Calculated properties

- amorphous InGaZnO4 (cooled at 3 K/ps), In atom (neighbours O at 2.07, 2.11 and 2.18 Å; H at 1.70 Å; nearest metal Ga at 3.32 Å; 1.7 Å from the defect) at interstitial H (charge -1; as H on metal; nearest metals In at 1.7 Å, Zn at 2.5 Å, Ga at 2.7 Å, Ga at 2.7 Å and Ga at 3.6 Å): HSE06 on r2SCAN geometries (remark: such values missed their lab check, which had only other elements; a learned potential made the glass; usually not the lowest form at this charge; includes a lasting rearrangement of the glass) indium-115 quadrupolar coupling C_Q -491 MHz, EFG asymmetry parameter η 0.34
- amorphous In2O3, In atom (bonded to 5 O; to 6 O without the defect; 2.07 Å from the defect) at an O vacancy (charge 0; the missing O was bonded to 4 In; nearest metals In at 1.6 Å, In at 2.1 Å, In at 2.1 Å and In at 2.7 Å): HSE06 on r2SCAN geometries (remark: such values missed their lab check, which had only other elements; a learned potential made the glass; it may ionize in a larger cell) indium-115 quadrupolar coupling C_Q -148 MHz
- a-InGaZnO (In:Ga:Zn = 2:2:1), In atom (neighbours O at 2.09, 2.10 and 2.17 Å; H at 1.75 Å; nearest metal In at 3.42 Å; 1.75 Å from the defect) at interstitial H (charge -1; as H on metal; nearest metals In at 1.7 Å, In at 3.1 Å, In at 3.2 Å, Ga at 3.4 Å and Ga at 3.5 Å): r2SCAN meta-GGA (remark: such values missed their lab check, which had only other elements; a learned potential made the glass; usually not the lowest form at this charge; includes a lasting rearrangement of the glass) indium-115 quadrupolar coupling C_Q -331 MHz, EFG asymmetry parameter η 0.82
- amorphous In-Ga-Zn oxide (In:Ga:Zn = 2:1:1), In atom (bonded to 6 O at 2.10 to 2.23 Å), defect-free, quenched sample 4: LAK on r2SCAN geometries (remark: such values missed their lab check, which had only other elements; a learned potential made the glass; the sign means little, as η is near 1) indium-115 quadrupolar coupling C_Q -102 MHz